Calculations on the magnesium cadmium tin phosphide MgCdSn$_2$P$_4$ (P222$_1$) with r2SCAN with independent particles and r2SCAN's gap, at long wavelengths yield a long-wavelength birefringence in the independent-particle approximation of 0.029 and an index of refraction n(λ → ∞) at the independent-particle level of 3.11.

Calculations on the cesium cadmium titanium selenide Cs$_2$CdTiSe$_4$ (Fddd) with r2SCAN with independent particles and HSE06's gap, at long wavelengths yield a long-wavelength birefringence in the independent-particle approximation of 0.102 and an index of refraction n(λ → ∞) at the independent-particle level of 2.09.

With r2SCAN+rVV10 with independent particles and HSE06's gap, at long wavelengths, we obtain for Cs$_2$SeCl$_6$ (Fm$\bar{3}$m) a long-wavelength birefringence in the independent-particle approximation of 0.000 and an index of refraction n(λ → ∞) at the independent-particle level of 2.06.

Calculations on g-C$_3$N$_4$ (P$\bar{6}$m2) with r2SCAN+rVV10 with independent particles and HSE06's gap, at long wavelengths yield a long-wavelength birefringence in the independent-particle approximation of 0.705 and an index of refraction n(λ → ∞) at the independent-particle level of 2.12.

Calculations on the rubidium mercury tin fluoride Rb$_4$Hg$_3$Sn$_3$F$_{18}$ (C2/m) with r2SCAN+rVV10 with independent particles and HSE06's gap, at long wavelengths yield a long-wavelength birefringence in the independent-particle approximation of 0.292 and an index of refraction n(λ → ∞) at the independent-particle level of 1.70.

With r2SCAN+rVV10 with independent particles and HSE06's gap, at long wavelengths, we obtain for the yttrium cadmium bromide Y$_4$CdBr$_{12}$ (C2/m) a long-wavelength birefringence in the independent-particle approximation of 0.203 and an index of refraction n(λ → ∞) at the independent-particle level of 1.98.

Calculations on As$_8$O$_{11}$ (P1) with r2SCAN with independent particles and G0W0's gap, at long wavelengths yield a long-wavelength birefringence in the independent-particle approximation of 0.072 and an index of refraction n(λ → ∞) at the independent-particle level of 1.92.

With r2SCAN with independent particles and vdW-DF-cx's gap, at long wavelengths, we obtain for the barium mercury selenide BaHgSe$_2$ (Cmc2$_1$) a long-wavelength birefringence in the independent-particle approximation of 0.083 and an index of refraction n(λ → ∞) at the independent-particle level of 2.98.

With r2SCAN+rVV10 with independent particles and HSE06's gap, at long wavelengths, we obtain for Ge$_2$ICl$_3$ (Pm) a long-wavelength birefringence in the independent-particle approximation of 0.284 and an index of refraction n(λ → ∞) at the independent-particle level of 2.23.

With r2SCAN+rVV10 with independent particles and HSE06's gap, at long wavelengths, we obtain for CsSb$_3$Te$_2$ (Cm) a long-wavelength birefringence in the independent-particle approximation of 1.410 and an index of refraction n(λ → ∞) at the independent-particle level of 4.62.

Calculations on the zinc arsenide ZnAs$_2$ (Pna2$_1$) with r2SCAN+D4 with independent particles and r2SCAN+D4's gap, at long wavelengths yield a long-wavelength birefringence in the independent-particle approximation of 0.078 and an index of refraction n(λ → ∞) at the independent-particle level of 3.33.

With r2SCAN+rVV10 with independent particles and HSE06's gap, at long wavelengths, we obtain for NaAlSi$_2$C$_3$ (P6$_3$/mmc) a long-wavelength birefringence in the independent-particle approximation of 0.108 and an index of refraction n(λ → ∞) at the independent-particle level of 2.49.